| compound | space group | case | theory | remark | substitution energy [eV] |
|---|---|---|---|---|---|
| FeIr$_4$Co$_3$ | C2/m | nickel at the iridium position, 1/16 substitution | HSE06 | doubtful: it includes the strain energy of another functional's geometry | 0.00 |
| BaCu$_2$O$_2$ | I4$_1$/amd | cesium at the barium position, 1/6 substitution | PBEsol | doubtful: it relaxed to a cell whose proportions differ from the given one's by over 8% | 2.88 |
| Mg2CuGaSe4 | I-42m | As substituting for Se, 1 in 20 | HSE06 | - | 2.24 |
| Y$_3$Al$_4$Ge$_2$ | P31m | gallium at the germanium position, 1/6 substitution | PET-OMAD-S (machine-learned potential) | - | 0.28 |
| MoAl$_5$ | R$\bar{3}$c | copper at the molybdenum position, 1/8 substitution | MACE-MPA-0 (machine-learned potential) | - | 2.03 |
| Ga$_7$Te$_{10}$ | R32 | cobalt at the tellurium position (site 2 of 5), 1/20 substitution | MACE-MPA-0 (machine-learned potential) | - | 1.59 |
| wurtzstannite CZGeS | - | boron at the germanium position, 1/4 substitution | MACE-MPA-0 (machine-learned potential) | - | 0.26 |
| Ag$_3$SbTe$_4$ | C2/m | bismuth at the tellurium position (next to 4 Ag and 2 Sb), 1/12 substitution | PBEsol | - | 0.41 |
| In$_4$AlAs$_3$Sb$_2$ | R3m | tellurium at the antimony position (next to 4 In), 1/8 substitution | HSE06 | - | 0.06 |
| Ag3PS4 | Pmn21 | Sn substituting for Ag (site 1 of 2), 1 in 12 | PBEsol | - | 0.51 |
| Cr3Si-type V$_3$Pt | - | tungsten at the vanadium position, 1/24 substitution | HSE06 | - | 0.81 |
| zirconium monosulfide | P4/nmm | lutetium at the zirconium position, 1/16 substitution | HSE06 | - | -0.56 |
| weberite-type Gd$_3$TaO$_7$ | C222$_1$ | fluorine at the oxygen position (site 3 of 5), 1/28 substitution | r2SCAN | - | 0.62 |
| GeAs$_2$Te$_4$ | R$\bar{3}$m | phosphorus at the germanium position, 1/4 substitution | HSE06 | doubtful: it includes the strain energy of another functional's geometry | 1.13 |
| TiV$_5$Sn$_2$ | P$\bar{4}$m2 | germanium at the tin position, 1/8 substitution | optB88-vdW | doubtful: it includes the strain energy of another functional's geometry | -1.24 |
| CaNi3Si2 | P6/mmm | Zr substituting for Ca, 1 in 6 | LDA | doubtful: it includes the strain energy of another functional's geometry | -0.27 |
| Zr4NbAu3 | P4/mmm | Hf substituting for Nb, 1 in 4 | r2SCAN | - | -0.11 |
| hafnium triselenide | P2$_1$/m | tungsten at the selenium position (site 1 of 3), 1/24 substitution | r²SCAN+D3(BJ)+SOC | doubtful: it includes the strain energy of another functional's geometry | 1.99 |
| disilver sulfide | Cmcm | mercury at the silver position (6-fold site), 1/16 substitution | r2SCAN | - | 0.92 |
| Mg$_2$Fe$_3$Sn | R$\bar{3}$m | cadmium at the magnesium position, 1/8 substitution | PBEsol | - | 0.40 |
| Sn$_3$PtS$_5$Se$_3$ | Pm | chlorine at the sulfur position (site 1 of 5), 1/10 substitution | r²SCAN+D3(BJ)-ATM | - | -0.19 |
| L12 Pd3Sn | Pm-3m | Rh substituting for Pd, 1 in 24 | PBEsol | doubtful | 0.58 |
| Sc$_2$Hf$_3$N$_4$ | P$\bar{3}$m1 | bismuth at the hafnium position (3-fold site), 1/12 substitution | PBEsol | - | 2.86 |
| InAlBP$_3$ | P3m1 | germanium at the phosphorus position (next to 1 B), 1/27 substitution | SevenNet-l3i5 (machine-learned potential) | - | 1.62 |
| MoAl$_{12}$ | Im$\bar{3}$ | beryllium at the aluminum position, 1/48 substitution | PBEsol | doubtful | 0.81 |
| MgV$_2$O$_4$ | I4$_1$/amd | aluminum at the magnesium position, 1/4 substitution | r²SCAN+D3(BJ)-ATM | not the ground state | -0.30 |
| La$_9$ScSn$_2$ | P4/mmm | aluminum at the tin position, 1/4 substitution | PET-MAD-S 1.6 (machine-learned potential) | doubtful: it relaxed to a cell whose proportions differ from the given one's by over 8% | 1.11 |
| delafossite silver aluminium oxide | R$\bar{3}$m | hydrogen at the oxygen position, 1/14 substitution | SevenNet-0 (machine-learned potential) | - | 3.14 |
| Ga$_2$AlPSb$_2$ | Cm | tellurium at the antimony position, 1/10 substitution | HSE06 | doubtful: it includes the strain energy of another functional's geometry | 0.69 |
| Nb3B4 | C2/m | Zr substituting for Nb (7-fold site), 1 in 15 | PBEsol | - | 0.00 |
| CaPd$_6$Bi | P4/mmm | zirconium at the calcium position, 1/4 substitution | r2SCAN | doubtful: it includes the strain energy of another functional's geometry | -1.50 |
| SrAu4CuGa2 | R-3m | Li substituting for Cu, 1 in 4 | r2SCAN | - | -1.24 |